Relaxed structures from a DFT study of the aqueous equilibrium [Hf(OH)2(H2O)6]²⁺ + C9H7NO ⇌ [Hf(C9H6NO)(OH)(H2O)5]²⁺ + 2 H2O; ligand, in any protonation state: 8-hydroxyquinolinate

They can include metastable forms and fragments. Learned potentials proposed many of the starting structures.

A dissolved species (9 C, 17 H, 1 Hf, 1 N and 7 O atoms, charge +2, singlet), relaxed in B3LYP-D4 in a continuum of water:
35
pbc="F F F"
Hf 1.573 0.924 -0.695
O 0.714 -0.781 0.055
C -0.182 -1.287 0.887
C 0.18 -2.018 2.015
C -0.791 -2.585 2.872
C -2.142 -2.44 2.623
C -2.564 -1.7 1.49
C -3.929 -1.503 1.156
C -4.287 -0.768 0.041
C -3.276 -0.208 -0.753
N -1.996 -0.39 -0.449
C -1.581 -1.117 0.634
H 1.243 -2.153 2.224
H -0.455 -3.151 3.744
H -2.895 -2.883 3.278
H -4.695 -1.945 1.798
H -5.331 -0.609 -0.229
H -3.483 0.397 -1.637
O 1.511 3.175 -1.298
O 3.21 -0.685 -0.617
O 2.538 0.949 -2.792
O 1.034 1.754 1.047
O 3.643 1.891 -0.292
O -0.114 0.926 -1.85
H 1.286 2.652 1.301
H 1.488 3.377 -2.248
H -0.36 1.688 -2.392
H 3.622 2.857 -0.189
H 3.982 -0.675 -1.206
H 3.46 1.235 -2.901
H 0.786 3.684 -0.899
H 2.875 -1.597 -0.594
H 2.035 1.352 -3.519
H -1.267 0.09 -1.053
H 4.167 1.546 0.45

A dissolved species (9 C, 15 H, 1 Hf, 1 N and 6 O atoms, charge +2, singlet), relaxed in B3LYP-D4 in a continuum of water:
32
pbc="F F F"
Hf 0.375 -2.35 1.047
O 0.715 -1.075 -0.467
C 0.442 -0.151 -1.376
C 0.358 -0.435 -2.735
C 0.081 0.578 -3.681
C -0.117 1.889 -3.294
C -0.042 2.227 -1.919
C -0.228 3.546 -1.432
C -0.14 3.823 -0.079
C 0.135 2.777 0.811
N 0.309 1.539 0.356
C 0.237 1.201 -0.968
H 0.515 -1.465 -3.06
H 0.027 0.308 -4.738
H -0.329 2.674 -4.022
H -0.442 4.344 -2.147
H -0.281 4.832 0.31
H 0.217 2.915 1.89
O -1.722 -1.447 0.959
O -0.512 -3.219 2.927
O 0.588 -0.519 2.485
O -0.127 -4.016 0.108
O 2.232 -2.813 1.528
H 2.983 -2.354 1.925
H -0.917 -4.253 -0.396
H -2.326 -1.493 1.718
H -0.668 -2.667 3.711
H -0.145 -0.296 3.083
H -1.87 -0.587 0.531
H 0.502 0.794 1.043
H -1.254 -3.844 2.867
H 1.402 -0.461 3.014

A dissolved species (9 C, 17 H, 1 Hf, 1 N and 7 O atoms, charge +2, singlet), relaxed in B3LYP-D4 in a continuum of water:
35
pbc="F F F"
Hf -1.518 -0.032 -0.104
O -0.203 -1.637 -0.071
C 1.109 -1.508 0.135
C 2.01 -2.562 0.148
C 3.384 -2.318 0.395
C 3.869 -1.045 0.631
C 2.973 0.058 0.621
C 3.349 1.406 0.853
C 2.391 2.399 0.821
C 1.047 2.062 0.551
N 0.662 0.812 0.327
C 1.595 -0.187 0.367
H 1.65 -3.578 -0.028
H 4.072 -3.168 0.402
H 4.928 -0.869 0.825
H 4.397 1.644 1.054
H 2.649 3.444 0.997
H 0.275 2.832 0.516
O -2.723 -1.95 0.26
O -0.385 0.34 -2.151
O -1.758 2.149 -0.619
O -1.592 0.289 1.871
O -3.714 0.658 0.421
O -2.841 -0.434 -1.956
H -2.659 2.504 -0.535
H -0.601 -0.292 -2.856
H -0.785 0.361 2.398
H -3.913 0.623 1.372
H -3.078 0.299 -2.548
H -3.493 -1.912 0.851
H -2.162 -2.681 0.571
H -1.38 2.497 -1.443
H -3.638 -0.979 -1.851
H -4.494 0.313 -0.042
H 0.577 0.461 -2.184

A dissolved species (9 C, 19 H, 1 Hf, 1 N and 8 O atoms, charge +2, singlet), relaxed in B3LYP-D4 in a continuum of water:
38
pbc="F F F"
Hf 0.02 -0.873 1.803
O -0.796 0.438 0.468
C -0.803 1.249 -0.57
C -1.524 2.443 -0.562
C -1.561 3.297 -1.685
C -0.881 2.984 -2.847
C -0.128 1.785 -2.908
C 0.596 1.391 -4.063
C 1.319 0.213 -4.079
C 1.33 -0.586 -2.928
N 0.652 -0.226 -1.844
C -0.086 0.925 -1.767
H -2.074 2.704 0.344
H -2.144 4.219 -1.626
H -0.91 3.637 -3.721
H 0.571 2.038 -4.942
H 1.881 -0.103 -4.958
H 1.886 -1.523 -2.86
O -1.65 -2.193 0.679
O 1.932 -1.841 2.833
O 1.025 -1.898 0.277
O 1.854 0.45 1.147
O 0.27 0.336 3.421
O -2.101 -0.515 2.783
O -0.494 -2.741 3.029
H 0.727 -0.864 -1.001
H -2.427 -2.504 1.172
H -2.003 -1.716 -0.089
H 2.52 -2.213 2.155
H 2.484 -1.261 3.382
H 0.57 -2.702 -0.013
H 2.482 -0.03 0.582
H 2.387 0.842 1.857
H 1.119 0.629 3.776
H -2.012 0.209 3.426
H -2.81 -0.249 2.174
H -1.375 -2.791 3.435
H 0.155 -2.96 3.718

A dissolved species with 12 outer waters (9 C, 41 H, 1 Hf, 1 N and 19 O atoms, charge +2, singlet), relaxed in B3LYP-D4 in a continuum of water:
71
pbc="F F F"
Hf 0.072 0.206 0.315
O 1.46 -1.427 0.239
C 2.783 -1.28 0.335
C 3.693 -2.322 0.239
C 5.082 -2.066 0.356
C 5.572 -0.791 0.57
C 4.664 0.298 0.672
C 5.048 1.643 0.905
C 4.078 2.621 0.999
C 2.72 2.268 0.847
N 2.326 1.024 0.619
C 3.27 0.043 0.544
H 3.331 -3.339 0.075
H 5.777 -2.906 0.277
H 6.643 -0.603 0.664
H 6.108 1.889 1.01
H 4.338 3.664 1.183
H 1.943 3.031 0.905
O -0.852 -1.507 1.534
O 0.873 0.498 -1.788
O -0.058 2.352 -0.242
O 0.053 0.897 2.239
O -2.188 0.745 0.46
O -1.053 -1.087 -1.181
H -0.358 3.017 0.44
H 1.216 -0.329 -2.214
H 0.508 1.722 2.455
H -2.433 1.49 1.066
H -1.154 -0.735 -2.078
H -1.823 -1.53 1.701
H -0.578 -2.425 1.306
H -0.533 2.563 -1.097
H -1.869 -1.637 -0.988
H -2.662 0.917 -0.399
H 1.507 1.23 -2.011
O -1.792 -4.915 -0.791
H -2.126 -5.66 -0.268
H -0.997 -4.593 -0.305
O -2.934 2.564 2.347
H -2.716 1.93 3.081
H -3.869 2.798 2.445
O -3.187 -2.599 -0.802
H -2.784 -3.503 -0.751
H -3.497 -2.36 0.096
O -0.819 4.105 1.607
H -1.648 3.683 1.938
H -1.09 4.961 1.245
O 2.635 2.398 -2.49
H 2.445 2.755 -3.372
H 2.64 3.173 -1.907
O -3.477 1.22 -1.851
H -4.313 1.699 -1.741
H -3.712 0.366 -2.308
O -3.575 -1.348 1.632
H -3.361 -0.46 1.271
H -4.173 -1.21 2.382
O 0.306 -3.816 0.607
H 0.817 -4.35 1.234
H 0.89 -3.058 0.35
O -4.114 -1.16 -2.945
H -3.592 -1.403 -3.725
H -3.815 -1.772 -2.231
O -1.39 2.874 -2.485
H -2.158 2.261 -2.39
H -0.908 2.562 -3.266
O -1.933 0.69 4.01
H -1.163 0.686 3.373
H -2.394 -0.147 3.846
O 1.715 -1.91 -2.698
H 1.528 -2.275 -1.815
H 1.057 -2.321 -3.28

A dissolved species with 12 outer waters (9 C, 41 H, 1 Hf, 1 N and 19 O atoms, charge +2, singlet), relaxed in B3LYP-D4 in a continuum of water:
71
pbc="F F F"
Hf 0.086 -0.123 0.422
O 1.41 -1.782 0.688
C 2.724 -1.631 0.892
C 3.625 -2.685 0.944
C 4.994 -2.437 1.209
C 5.473 -1.158 1.426
C 4.577 -0.057 1.373
C 4.953 1.296 1.581
C 4 2.29 1.499
C 2.663 1.949 1.196
N 2.28 0.696 0.997
C 3.204 -0.304 1.094
H 3.267 -3.705 0.789
H 5.682 -3.286 1.247
H 6.529 -0.977 1.638
H 5.996 1.534 1.803
H 4.258 3.339 1.655
H 1.895 2.718 1.107
O -1.196 -1.927 0.972
O 1.419 0.034 -1.487
O 0.018 1.971 -0.268
O -0.03 0.294 2.434
O -2.04 0.691 0.761
O -1.025 -0.716 -1.409
H -0.817 2.502 -0.18
H 1.468 -0.77 -2.084
H 0.781 0.468 2.929
H -2.351 0.69 1.691
H -1.192 -0.04 -2.135
H -2.128 -1.808 1.28
H -0.785 -2.58 1.592
H 0.402 2.239 -1.144
H -1.743 -1.39 -1.452
H -2.782 0.326 0.223
H 2.316 0.393 -1.435
O -3.054 -2.498 -1.748
H -3.222 -2.749 -2.67
H -3.072 -3.327 -1.245
O -3.803 1.988 -1.815
H -4.592 2.347 -2.248
H -4.104 1.201 -1.308
O -2.433 0.286 3.5
H -2.613 1.038 4.082
H -1.452 0.299 3.299
O -2.121 3.617 -0.417
H -2.542 3.969 0.382
H -2.814 3.079 -0.876
O 0.735 -3.817 -1.047
H 0.942 -3.141 -0.36
H -0.233 -3.876 -1.048
O -4.297 -0.386 -0.42
H -4.38 -0.788 0.471
H -3.971 -1.125 -0.979
O 0.281 -3.622 2.482
H 0.359 -3.352 3.41
H 0.949 -3.09 2.005
O 0.554 2.899 -2.714
H 1.386 2.965 -3.205
H 0.185 3.817 -2.642
O -1.543 1.106 -3.23
H -0.824 1.77 -3.132
H -2.34 1.51 -2.822
O -3.738 -1.613 2.017
H -4.127 -2.369 2.48
H -3.443 -0.984 2.714
O -0.804 5.197 -2.252
H -0.322 5.909 -1.806
H -1.323 4.75 -1.54
O 1.604 -2.129 -3.008
H 1.246 -2.822 -2.396
H 0.998 -2.113 -3.764

A dissolved species with 12 outer waters (9 C, 41 H, 1 Hf, 1 N and 19 O atoms, charge +2, singlet), relaxed in B3LYP-D4 in a continuum of water:
71
pbc="F F F"
Hf 0.656 -0.016 0.784
O -0.272 -1.855 1.139
C -1.349 -2.36 1.727
C -1.261 -3.184 2.846
C -2.411 -3.749 3.442
C -3.674 -3.508 2.937
C -3.819 -2.673 1.8
C -5.076 -2.374 1.213
C -5.162 -1.554 0.104
C -3.983 -1.013 -0.43
N -2.805 -1.291 0.113
C -2.655 -2.099 1.205
H -0.271 -3.392 3.257
H -2.288 -4.391 4.318
H -4.564 -3.946 3.392
H -5.977 -2.806 1.655
H -6.119 -1.315 -0.359
H -3.972 -0.348 -1.295
O 0.994 2.104 0.024
O 2.33 -1.444 1.417
O 2.206 -0.109 -0.949
O -0.865 0.779 1.886
O 1.792 0.959 2.445
O -0.658 -0.032 -0.833
H -0.735 1.175 2.757
H 1.092 2.211 -0.953
H -0.957 0.82 -1.209
H 1.465 1.847 2.762
H 3.244 -1.17 1.175
H 2.199 -0.991 -1.415
H 0.407 2.834 0.353
H 2.204 -2.348 1.02
H 2.046 0.569 -1.663
H -1.939 -0.821 -0.298
H 2.79 0.988 2.489
O -0.446 -1.52 -3.001
H -1.21 -2.113 -3.066
H -0.559 -1.017 -2.138
O -1.808 2.264 -2.113
H -1.277 3.066 -1.997
H -1.472 1.864 -2.948
O 1.566 1.875 -2.607
H 0.879 1.612 -3.262
H 2.253 2.394 -3.088
O 0.768 3.281 3.303
H 0.256 3.646 2.545
H 1.41 3.968 3.536
O -2.728 2.281 0.649
H -2.593 2.134 -0.305
H -2.105 1.641 1.089
O 1.597 -3.735 0.195
H 0.734 -3.336 0.423
H 1.759 -3.422 -0.724
O 4.459 1.071 2.593
H 4.772 1.983 2.492
H 4.704 0.617 1.753
O -0.647 3.991 1.034
H -0.727 4.87 0.635
H -1.517 3.531 0.896
O -0.521 0.956 -4.178
H -0.615 1.007 -5.14
H -0.541 -0.003 -3.94
O 3.476 3.32 -3.946
H 3.601 4.211 -3.582
H 4.357 2.916 -3.9
O 1.967 -2.459 -2.236
H 1.089 -2.244 -2.646
H 2.563 -2.691 -2.965
O 4.655 -0.382 0.302
H 3.967 -0.159 -0.364
H 5.321 -0.919 -0.153

A dissolved species with 12 outer waters (9 C, 41 H, 1 Hf, 1 N and 19 O atoms, charge +2, singlet), relaxed in B3LYP-D4 in a continuum of water:
71
pbc="F F F"
Hf 0.482 -0.185 -0.15
O -0.383 -1.978 0.577
C -1.198 -2.35 1.556
C -0.751 -3.042 2.678
C -1.644 -3.469 3.688
C -3 -3.222 3.6
C -3.507 -2.519 2.478
C -4.883 -2.225 2.301
C -5.323 -1.536 1.186
C -4.381 -1.118 0.233
N -3.091 -1.391 0.393
C -2.6 -2.08 1.468
H 0.316 -3.256 2.762
H -1.244 -4.009 4.549
H -3.693 -3.557 4.374
H -5.593 -2.554 3.064
H -6.377 -1.303 1.034
H -4.651 -0.556 -0.662
O 0.212 1.962 -0.817
O 2.149 -1.756 -0.148
O 1.424 -0.083 -2.209
O -0.158 0.55 1.622
O 2.374 0.837 0.434
O -1.282 -0.32 -1.261
H 0.345 1.268 2.066
H -0.009 2.083 -1.779
H -1.541 0.427 -1.82
H 2.601 1.773 0.202
H 2.985 -1.499 -0.616
H 2.193 0.521 -2.36
H -0.427 2.536 -0.323
H 1.842 -2.596 -0.559
H 0.896 -0.126 -3.045
H -2.403 -1.006 -0.318
H 3.176 0.432 0.858
O 1.021 4.599 1.058
H 1.05 5.537 1.303
H 0.078 4.396 0.85
O 3.594 1.513 -2.398
H 3.871 1.899 -3.243
H 3.43 2.266 -1.79
O -0.123 -0.336 -4.416
H -0.528 -1.177 -4.077
H 0.322 -0.556 -5.248
O 1.211 2.595 2.982
H 2.137 2.32 3.056
H 1.226 3.355 2.357
O 4.498 -0.898 -1.276
H 5.02 -1.436 -1.89
H 4.31 -0.051 -1.741
O -1.231 -2.386 -3.023
H -0.586 -3.004 -2.624
H -1.321 -1.682 -2.33
O -2.515 1.705 2.095
H -3.261 1.224 1.708
H -1.706 1.148 1.909
O -1.482 3.623 0.496
H -2.146 4.05 -0.066
H -1.976 3.003 1.098
O 4.68 -0.166 1.368
H 4.598 -0.926 1.965
H 4.848 -0.554 0.48
O 3.053 3.339 -0.307
H 2.323 3.873 0.091
H 3.864 3.651 0.123
O -0.483 2.257 -3.42
H -0.471 1.376 -3.855
H -1.393 2.578 -3.517
O 0.578 -3.765 -1.239
H 0.053 -3.323 -0.532
H 0.602 -4.705 -1.005
